Relaxed structures from a DFT study of As on Ga's site at the perfect screw dislocation in GaP (F-43m)

They can include metastable forms and reference structures, such as a clean host or a free molecule. Learned potentials proposed many of the starting structures, and made any amorphous part.

The defect in the dipole's cell (AsGa287P288), relaxed in r2SCAN:
576
Lattice="20.4179 -18.8984 1.9269 19.8643 18.8984 -1.9277 0 0 15.4207" pbc="T T T"
Ga 28.943 9.839 -0.947
P 13.305 8.989 -0.711
P 26.706 9.092 -0.734
Ga 13.302 6.629 -0.639
Ga 15.53 9.789 -0.57
Ga 24.448 13.028 -0.577
P 17.793 5.89 -0.475
P 24.489 5.931 -0.531
Ga 20.016 6.695 -0.459
P 20.005 9.056 -0.506
Ga 22.231 9.861 -0.546
P 15.527 12.151 -0.54
P 22.221 12.223 -0.49
Ga 17.748 12.957 -0.456
P 22.294 2.77 -0.281
Ga 17.824 3.531 -0.328
P 17.727 15.317 -0.316
Ga 19.94 16.135 -0.289
Ga 15.787 0.368 -0.029
Ga 22.37 0.414 -0.001
Ga 39.162 0.387 0.015
Ga 28.765 0.56 -0.011
P 19.871 18.49 -0.033
P 13.637 -0.484 0.052
Ga 5.563 0.457 0.096
P 24.694 -3.517 0.399
Ga 13.572 -2.84 0.372
P 5.475 2.804 0.37
Ga 34.633 3.495 0.372
Ga 26.926 -2.725 0.495
P 32.421 2.679 0.522
Ga 7.699 3.555 0.612
Ga 11.346 -6.052 0.739
P 11.39 -3.734 0.662
P 7.699 5.926 0.716
P 29.21 -6.672 0.827
Ga 30.091 6.696 0.851
P 30.083 9.055 0.931
Ga 9.93 6.673 1.035
P 9.934 9.041 0.957
P 9.085 -6.7 1.066
Ga 31.43 -5.902 1.149
P 31.408 -3.501 1.229
Ga 27.833 3.663 1.219
P 27.843 5.994 1.156
Ga 12.171 9.791 1.169
Ga 25.588 9.873 1.235
P 12.236 2.68 1.302
P 14.435 5.86 1.332
P 25.588 12.241 1.305
Ga 6.764 -2.665 1.449
Ga 16.661 6.658 1.43
Ga 23.363 6.721 1.398
P 16.653 9.02 1.375
P 23.357 9.083 1.365
Ga 18.877 9.824 1.422
Ga 14.397 12.938 1.372
P 4.552 -3.505 1.516
Ga 33.66 -2.8 1.515
P 10.3 -0.554 1.506
Ga 14.451 3.497 1.479
P 21.14 5.915 1.476
P 18.866 12.184 1.467
Ga 21.088 12.991 1.461
P 18.947 2.741 1.634
P 25.659 2.765 1.556
Ga 21.164 3.554 1.623
P 21.056 15.35 1.612
P 33.543 -0.451 1.816
Ga 2.198 0.418 1.923
Ga 12.437 0.355 1.852
Ga 19.026 0.386 1.916
Ga 35.784 0.362 1.914
P 16.819 -0.432 1.96
P 23.486 -0.368 1.971
P 6.685 -0.327 2.004
Ga 25.728 0.395 2.035
P 19.231 -16.156 2.193
Ga 21.444 -15.338 2.213
P 21.337 -3.542 2.217
Ga 16.882 -2.789 2.198
P 21.417 -12.979 2.349
P 14.668 -3.602 2.319
Ga 23.553 -2.72 2.274
As 29.921 0.881 2.286
P 35.737 2.711 2.271
Ga 4.363 3.585 2.31
Ga 16.952 -12.237 2.386
Ga 23.639 -12.175 2.425
P 16.937 -9.876 2.442
Ga 19.161 -9.072 2.398
P 19.146 -6.711 2.354
Ga 14.681 -5.96 2.444
Ga 21.368 -5.901 2.364
P 14.729 -13.038 2.475
P 23.632 -9.813 2.457
P 25.85 -6.647 2.523
Ga 10.193 -2.802 2.5
Ga 12.46 -9.103 2.646
Ga 25.856 -9.006 2.589
P 28.067 -3.485 2.562
P 8.824 2.885 2.626
Ga 31.319 3.564 2.586
P 12.458 -6.749 2.664
Ga 28.083 -5.86 2.699
P 31.259 5.92 2.708
Ga 8.742 0.564 2.898
Ga 28.947 9.848 2.912
P 11.076 5.873 3.028
P 32.59 -6.746 3.076
Ga 7.96 -5.866 3.056
P 29.076 2.887 3.05
Ga 11.076 3.5 3.127
Ga 26.711 6.715 3.133
P 13.293 9.024 3.146
P 26.713 9.08 3.133
P 7.983 -3.489 3.218
Ga 30.276 -2.818 3.201
Ga 13.304 6.655 3.218
P 24.483 5.939 3.318
P 20.002 9.048 3.348
Ga 15.525 9.801 3.285
Ga 22.228 9.853 3.308
P 15.515 12.164 3.314
Ga 24.446 13.019 3.272
P 34.804 -3.6 3.424
P 17.787 5.877 3.38
Ga 20.01 6.686 3.393
P 22.22 12.214 3.363
Ga 17.74 12.965 3.4
Ga 37.02 -2.789 3.55
Ga 3.406 -2.729 3.502
P 15.586 2.703 3.465
Ga 17.81 3.515 3.526
Ga 24.505 3.579 3.452
P 17.712 15.326 3.541
P 22.287 2.769 3.564
Ga 19.928 16.141 3.571
P 3.266 -0.382 3.832
P 36.961 -0.432 3.791
Ga 15.627 0.356 3.828
Ga 22.34 0.409 3.842
Ga 39.168 0.386 3.843
P 19.847 18.496 3.834
P 13.379 -0.459 3.925
P 20.144 -0.408 3.861
Ga 32.576 0.344 3.883
Ga 5.446 0.425 3.918
P 26.983 -0.284 3.956
P 22.567 -16.126 4.119
P 18.003 -3.579 4.138
Ga 20.215 -2.763 4.115
P 30.406 -0.542 4.138
Ga 18.095 -15.38 4.151
Ga 13.52 -2.809 4.226
P 5.487 2.796 4.228
P 18.069 -13.018 4.295
Ga 20.292 -12.209 4.285
P 20.279 -9.848 4.329
P 22.489 -6.682 4.316
Ga 18.029 -5.936 4.277
P 24.678 -3.517 4.252
Ga 26.861 -2.595 4.338
Ga 34.606 3.492 4.269
P 24.759 -12.955 4.359
Ga 13.624 -12.238 4.449
Ga 15.823 -9.096 4.387
Ga 22.503 -9.041 4.369
P 15.81 -6.74 4.357
Ga 24.711 -5.869 4.409
P 32.39 2.678 4.437
Ga 26.983 -12.167 4.533
P 13.603 -9.89 4.525
P 26.981 -9.809 4.54
P 11.273 -3.511 4.499
Ga 7.69 3.672 4.508
Ga 11.295 -5.906 4.589
P 7.683 6.003 4.585
P 29.217 -6.694 4.681
Ga 30.072 6.655 4.698
Ga 29.216 -9.055 4.76
P 30.072 9.024 4.782
P 9.937 9.052 4.814
P 9.076 -6.681 4.929
Ga 9.935 6.687 4.889
Ga 31.473 -6.027 4.992
P 27.855 5.832 4.986
P 31.51 -3.697 5.055
Ga 27.8 3.423 5.137
Ga 12.17 9.803 5.052
Ga 25.578 9.875 5.084
P 12.224 2.632 5.186
P 14.429 5.843 5.183
P 16.651 9.016 5.225
P 23.352 9.077 5.22
P 25.573 12.235 5.162
Ga 14.397 12.934 5.241
Ga 6.783 -2.703 5.277
Ga 14.444 3.472 5.342
P 21.134 5.914 5.33
Ga 16.657 6.651 5.283
Ga 23.357 6.714 5.253
Ga 18.877 9.822 5.274
P 18.869 12.185 5.316
Ga 21.093 12.994 5.312
P 4.56 -3.52 5.364
Ga 33.704 -2.835 5.369
P 25.569 2.744 5.394
Ga 8.715 0.52 5.516
P 18.944 2.739 5.485
Ga 21.16 3.553 5.469
P 21.067 15.355 5.459
P 33.767 -0.484 5.702
Ga 19.011 0.383 5.738
Ga 25.627 0.371 5.676
P 6.577 -0.377 5.792
P 16.814 -0.442 5.756
P 23.416 -0.39 5.816
Ga 2.192 0.418 5.809
Ga 35.922 0.361 5.783
Ga 12.35 0.318 5.921
P 19.229 -16.159 6.044
Ga 16.87 -2.796 6.038
Ga 21.443 -15.344 6.064
P 14.659 -3.614 6.143
P 21.324 -3.553 6.082
Ga 23.537 -2.734 6.12
P 35.763 2.704 6.13
P 21.418 -12.984 6.203
Ga 16.946 -12.241 6.249
P 19.141 -6.716 6.216
Ga 21.362 -5.909 6.223
Ga 4.36 3.584 6.15
P 14.722 -13.042 6.346
Ga 23.64 -12.177 6.281
P 16.933 -9.88 6.304
P 23.629 -9.818 6.311
Ga 19.157 -9.076 6.258
Ga 14.674 -5.973 6.285
Ga 25.857 -9.025 6.44
P 25.845 -6.665 6.371
P 28.061 -3.516 6.362
P 8.821 2.76 6.415
Ga 12.448 -9.12 6.469
P 12.445 -6.759 6.461
Ga 28.073 -5.873 6.542
P 30.36 -0.533 6.523
Ga 31.18 3.502 6.485
Ga 10.192 -2.896 6.568
P 31.204 5.868 6.571
Ga 28.94 9.826 6.761
Ga 7.94 -5.88 6.923
Ga 30.298 -2.869 6.86
P 10.287 -0.572 6.913
P 11.064 5.867 6.878
Ga 26.709 6.695 6.936
P 32.583 -6.732 6.982
P 28.963 2.741 7.045
Ga 11.039 3.5 6.956
P 13.304 8.992 6.995
P 26.708 9.06 6.96
P 7.944 -3.518 7.104
Ga 13.303 6.631 7.069
Ga 15.53 9.789 7.14
Ga 24.448 13.027 7.13
P 17.793 5.888 7.235
P 24.481 5.926 7.168
Ga 20.016 6.693 7.249
P 20.004 9.055 7.204
Ga 22.23 9.859 7.162
P 15.526 12.151 7.169
P 22.221 12.222 7.219
P 34.799 -3.607 7.309
Ga 3.419 -2.721 7.349
P 15.612 2.709 7.326
Ga 24.484 3.565 7.321
Ga 17.748 12.956 7.254
Ga 37.013 -2.795 7.42
P 22.266 2.767 7.424
Ga 17.823 3.529 7.381
P 17.727 15.315 7.392
Ga 19.94 16.133 7.421
Ga 32.457 0.327 7.52
P 3.348 -0.371 7.691
P 20.094 -0.408 7.72
P 26.672 -0.387 7.716
P 36.96 -0.441 7.703
Ga 15.787 0.366 7.68
Ga 22.296 0.411 7.689
Ga 39.157 0.384 7.727
P 19.872 18.488 7.675
P 13.636 -0.486 7.763
Ga 5.565 0.456 7.807
P 22.561 -16.123 7.977
Ga 18.108 -15.372 8.008
P 17.98 -3.579 7.993
Ga 20.193 -2.763 7.97
Ga 28.81 0.509 7.953
Ga 20.297 -12.207 8.139
Ga 18.012 -5.939 8.132
P 24.69 -3.522 8.105
Ga 13.57 -2.844 8.083
P 5.477 2.803 8.08
Ga 34.588 3.47 8.104
P 18.076 -13.015 8.151
P 24.762 -12.954 8.218
P 20.283 -9.848 8.184
Ga 15.8 -9.105 8.244
Ga 22.506 -9.042 8.225
P 15.789 -6.743 8.214
P 22.493 -6.683 8.172
Ga 26.915 -2.704 8.2
Ga 13.577 -12.256 8.308
Ga 24.717 -5.878 8.261
P 32.362 2.636 8.258
Ga 7.701 3.554 8.322
Ga 26.981 -12.148 8.418
P 13.568 -9.888 8.381
P 26.983 -9.792 8.408
P 11.388 -3.738 8.373
P 7.701 5.925 8.427
P 29.215 -6.674 8.532
Ga 11.343 -6.057 8.45
Ga 29.224 -9.044 8.619
Ga 30.076 6.681 8.564
P 30.079 9.044 8.644
Ga 9.931 6.672 8.745
P 9.935 9.039 8.667
P 9.083 -6.71 8.777
Ga 31.43 -5.889 8.856
P 31.408 -3.488 8.933
Ga 27.815 3.666 8.94
P 27.824 5.994 8.862
Ga 12.173 9.791 8.876
Ga 25.59 9.864 8.931
P 12.237 2.68 9.013
P 14.436 5.861 9.042
P 25.589 12.235 9.008
Ga 16.662 6.657 9.14
Ga 23.365 6.719 9.104
P 16.653 9.019 9.085
P 23.358 9.081 9.073
Ga 18.878 9.822 9.132
Ga 14.397 12.937 9.081
P 4.553 -3.506 9.225
Ga 33.657 -2.801 9.223
Ga 6.764 -2.666 9.159
P 10.302 -0.555 9.217
P 25.618 2.788 9.247
Ga 14.452 3.497 9.19
P 21.14 5.916 9.186
P 18.866 12.183 9.177
Ga 21.088 12.989 9.171
P 18.942 2.74 9.348
Ga 21.156 3.555 9.334
P 21.056 15.348 9.322
P 33.515 -0.449 9.516
Ga 2.2 0.418 9.633
Ga 12.439 0.354 9.564
Ga 19.011 0.386 9.635
Ga 25.573 0.418 9.591
Ga 35.767 0.36 9.623
P 16.809 -0.435 9.676
P 23.392 -0.385 9.659
P 6.686 -0.328 9.714
P 19.229 -16.158 9.905
Ga 21.444 -15.339 9.924
P 21.325 -3.551 9.928
Ga 16.877 -2.793 9.911
P 14.664 -3.606 10.031
Ga 23.539 -2.733 9.969
P 35.732 2.708 9.984
Ga 4.365 3.584 10.019
P 21.417 -12.98 10.06
Ga 16.936 -12.251 10.099
Ga 23.639 -12.174 10.136
Ga 19.153 -9.08 10.109
P 19.139 -6.719 10.065
Ga 21.361 -5.909 10.073
P 14.708 -13.059 10.188
P 16.927 -9.888 10.153
P 23.634 -9.811 10.168
P 25.859 -6.642 10.232
Ga 14.676 -5.965 10.156
Ga 10.193 -2.804 10.21
Ga 25.859 -9.004 10.3
P 28.119 -3.487 10.254
P 8.825 2.884 10.336
Ga 31.219 3.498 10.314
Ga 12.453 -9.111 10.357
P 12.454 -6.756 10.376
Ga 28.098 -5.863 10.407
P 31.221 5.867 10.421
Ga 8.743 0.563 10.609
Ga 28.867 0.558 10.578
Ga 28.947 9.853 10.62
P 11.077 5.873 10.739
P 32.592 -6.748 10.781
Ga 7.959 -5.869 10.763
P 28.965 2.883 10.814
Ga 11.077 3.5 10.837
Ga 26.703 6.74 10.837
P 26.709 9.098 10.84
P 7.983 -3.491 10.927
Ga 30.334 -2.804 10.941
Ga 13.304 6.654 10.928
P 13.294 9.023 10.855
P 24.482 5.944 11.031
Ga 15.525 9.801 10.995
Ga 22.23 9.851 11.019
P 15.516 12.164 11.024
Ga 24.448 13.015 10.978
P 34.806 -3.6 11.132
P 17.789 5.878 11.092
Ga 20.014 6.686 11.106
P 20.004 9.048 11.059
P 22.221 12.213 11.072
Ga 17.74 12.965 11.11
Ga 3.406 -2.73 11.211
P 15.588 2.704 11.178
Ga 17.812 3.516 11.242
Ga 24.497 3.584 11.162
Ga 37.022 -2.791 11.258
P 22.284 2.773 11.28
P 17.712 15.326 11.251
Ga 19.928 16.14 11.281
P 3.266 -0.383 11.541
P 36.961 -0.434 11.493
P 26.823 -0.327 11.505
Ga 15.627 0.358 11.546
Ga 39.169 0.386 11.548
P 19.847 18.496 11.541
P 13.38 -0.458 11.639
P 20.141 -0.408 11.581
Ga 5.446 0.424 11.627
Ga 22.331 0.418 11.563
Ga 32.596 0.358 11.594
P 22.57 -16.126 11.827
Ga 20.214 -2.763 11.828
Ga 18.092 -15.38 11.859
P 18.002 -3.582 11.85
Ga 13.52 -2.808 11.938
P 30.459 -0.551 11.933
P 5.488 2.795 11.937
P 18.067 -13.019 12.005
Ga 20.291 -12.207 11.995
P 20.28 -9.845 12.038
P 22.495 -6.675 12.025
Ga 18.025 -5.94 11.987
P 24.688 -3.503 11.955
Ga 26.901 -2.67 12.026
Ga 34.607 3.501 11.973
P 24.76 -12.956 12.069
Ga 15.812 -9.109 12.098
Ga 22.506 -9.037 12.079
P 15.805 -6.749 12.068
Ga 24.721 -5.866 12.115
P 32.39 2.684 12.134
Ga 13.591 -12.268 12.161
Ga 26.984 -12.168 12.243
P 13.588 -9.911 12.235
P 26.982 -9.81 12.25
P 11.274 -3.509 12.21
Ga 7.69 3.671 12.218
Ga 11.295 -5.904 12.299
P 7.683 6.002 12.295
P 29.224 -6.701 12.391
Ga 30.075 6.678 12.409
Ga 29.217 -9.062 12.47
P 9.937 9.05 12.527
P 30.078 9.041 12.492
P 9.077 -6.677 12.639
Ga 9.935 6.686 12.6
Ga 31.484 -6.051 12.709
P 27.841 5.939 12.726
P 31.53 -3.731 12.781
Ga 27.826 3.576 12.805
Ga 12.173 9.793 12.767
Ga 25.577 9.882 12.798
P 12.223 2.633 12.897
P 14.429 5.844 12.894
P 16.651 9.017 12.935
P 23.354 9.078 12.934
P 25.573 12.241 12.873
Ga 6.783 -2.703 12.987
P 21.139 5.915 13.044
Ga 16.657 6.652 12.994
Ga 23.362 6.715 12.97
Ga 18.878 9.823 12.985
P 18.869 12.186 13.027
Ga 14.399 12.931 12.953
Ga 21.094 12.994 13.022
P 4.56 -3.522 13.072
Ga 33.713 -2.838 13.081
P 25.617 2.802 13.104
Ga 14.444 3.474 13.053
Ga 8.714 0.521 13.226
P 18.952 2.741 13.201
Ga 21.169 3.555 13.191
P 21.067 15.356 13.169
P 33.782 -0.479 13.404
Ga 25.69 0.454 13.409
P 6.576 -0.377 13.502
P 16.824 -0.438 13.473
P 23.481 -0.37 13.507
Ga 2.192 0.418 13.517
Ga 19.025 0.385 13.464
Ga 35.938 0.364 13.486
Ga 12.348 0.319 13.632
P 19.234 -16.159 13.748
Ga 21.447 -15.344 13.771
P 21.341 -3.539 13.79
Ga 16.875 -2.793 13.751
Ga 23.559 -2.721 13.835
P 35.781 2.709 13.824
P 21.42 -12.983 13.911
P 19.147 -6.709 13.925
Ga 21.37 -5.9 13.932
P 14.663 -3.61 13.854
Ga 4.359 3.584 13.86
Ga 16.946 -12.237 13.957
Ga 23.641 -12.175 13.99
P 16.935 -9.876 14.013
P 23.631 -9.816 14.021
Ga 19.159 -9.07 13.967
Ga 14.677 -5.969 13.995
P 14.721 -13.037 14.054
Ga 25.858 -9.024 14.149
P 25.848 -6.662 14.081
P 28.077 -3.517 14.074
P 8.819 2.76 14.126
Ga 12.452 -9.111 14.177
P 12.449 -6.752 14.171
Ga 28.079 -5.882 14.249
P 30.447 -0.571 14.212
Ga 31.219 3.52 14.175
Ga 10.192 -2.895 14.278
P 31.213 5.883 14.277
Ga 7.94 -5.876 14.633
Ga 30.324 -2.9 14.583
P 10.287 -0.57 14.623
P 11.063 5.867 14.59
P 32.588 -6.746 14.7
P 28.974 2.814 14.706
Ga 11.037 3.5 14.667
Ga 26.704 6.739 14.676
P 7.944 -3.514 14.814
P 34.801 -3.609 15.022
P 15.612 2.711 15.036
Ga 37.015 -2.793 15.131
Ga 3.42 -2.722 15.059
Ga 24.516 3.566 15.053
Ga 32.512 0.349 15.253
P 3.346 -0.371 15.401
P 20.146 -0.398 15.432
P 36.967 -0.439 15.41
P 26.684 -0.393 15.453
P 22.561 -16.123 15.687
Ga 18.121 -15.367 15.71
P 17.992 -3.571 15.702
Ga 20.208 -2.755 15.682
Ga 20.301 -12.203 15.847
Ga 18.02 -5.931 15.842
P 18.081 -13.01 15.858
P 24.761 -12.954 15.927
P 20.286 -9.844 15.893
Ga 22.509 -9.038 15.935
P 15.796 -6.736 15.924
P 22.496 -6.679 15.881
Ga 13.587 -12.243 16.019
Ga 15.807 -9.097 15.954
Ga 24.72 -5.876 15.972
Ga 26.98 -12.148 16.127
P 13.574 -9.877 16.09
P 26.982 -9.792 16.118
Ga 29.222 -9.044 16.33
